{"formula": "hexagonal Al₂AuHf₆", "sg": "P6̄2m, no. 189", "xc": "r²SCAN", "real permittivity ε′ at 633 nm": 7.5, "optical dielectric constant (imaginary part, 633 nm)": 23}
{"formula": "Y3MgAlS7", "sg": "P63", "xc": "r²SCAN", "Al–S nearest-neighbor distance [Å]": 2.24, "Mg–S nearest-neighbor distance [Å]": 2.52, "Y–S nearest-neighbor distance [Å]": 2.75}
{"formula": "tetragonal LaMg₉Pd₂", "sg": "I4₁/amd, no. 141", "xc": "r²SCAN", "mean La Bader volume [Å³]": 30.0, "mean Mg Bader volume [Å³]": 12.4, "mean Pd Bader volume [Å³]": 56.7}
{"formula": "tetragonal Al₂Pt₃", "sg": "I4/mmm, no. 139", "xc": "r²SCAN", "calculated bandgap [eV]": 0.00}
{"formula": "Mn3Sn2V(PO4)6", "sg": "R3", "xc": "r2SCAN+U shifted to the HSE06 gap", "calculated onset–gap separation (E_onset − E_gap) [eV]": 0.01, "threshold energy for direct absorption of 10 per micrometer [eV]": 2.33, "direct contribution to the absorption coefficient at 589 nm [per μm]": 0.00, "η_max of an ideal 0.5 μm thick solar cell (direct transitions only) [%]": 16.1}
{"formula": "trigonal Ga₃Rh₂Ru", "sg": "P3̄m1, no. 164", "xc": "r²SCAN", "mean Ru Bader volume [Å³]": 16.3, "mean Rh Bader volume [Å³]": 16.2, "mean Ga Bader volume [Å³]": 10.7}
{"formula": "orthorhombic InZn₅Zr₆", "sg": "Immm, no. 71", "xc": "r²SCAN", "electric field gradient (EFG) Vzz at indium nuclei [×10²¹ V/m²]": 1.83, "quadrupole asymmetry parameter for indium": 0.77, "absolute value of the nuclear quadrupole coupling constant of indium [MHz]": 34.2, "In NQR frequency ν_NQR (highest line) [MHz]": 5.41}
{"formula": "rhombohedral Mg₃Sc₂", "sg": "R3̄m, no. 166", "xc": "r²SCAN", "interband ε2 at 0.5 eV": 65, "interband ε2 at 0.75 eV": 61, "interband ε2 at 1 eV": 56, "interband ε2 at 1.25 eV": 50, "interband ε2 at 1.5 eV": 35, "interband ε2 at 2 eV": 16}
{"formula": "orthorhombic As₃BaF₁₅", "sg": "P2₁2₁2₁, no. 19", "xc": "r²SCAN", "me* along b [m_0]": 2.2, "electron effective mass along c [m_0]": 3.3, "me* along a [m_0]": 8.7}
{"formula": "orthorhombic As₂Ca₂Ni", "sg": "Cmc2₁, no. 36", "xc": "r²SCAN", "occupation n_3d per Ni atom": 8.8, "barycentre of the filled part of the Ni 3d band referenced to the Fermi energy [eV]": -2.01, "occupation n_4s per As atom": 1.8, "barycentre of the filled part of the As 4s band referenced to the Fermi energy [eV]": -10.47, "occupation n_4p per As atom": 4.6, "barycentre of the filled part of the As 4p band referenced to the Fermi energy [eV]": -2.32}
{"formula": "orthorhombic CuF₇Sb", "sg": "Imma, no. 74", "xc": "r2SCAN+U", "largest on-site spin moment (sphere-integrated) [μB]": 0.80, "average spin splitting in the highest 1 eV of occupied states [eV]": 0.016, "average spin splitting in the lowest 1 eV of unoccupied states [eV]": 0.025, "stabilization energy of the best altermagnetic state over the best competing magnetic state [meV per magnetic atom]": 0.0}
{"formula": "orthorhombic CsFe₂S₃", "sg": "Cmcm, no. 63", "xc": "r2SCAN+rVV10", "single-crystal elastic constant C11 [GPa]": 35.4, "single-crystal elastic constant C12 [GPa]": 15.0, "single-crystal elastic constant C13 [GPa]": 17.1, "single-crystal elastic constant C22 [GPa]": 21.7, "single-crystal elastic constant C23 [GPa]": 7.4, "single-crystal elastic constant C33 [GPa]": 79.9}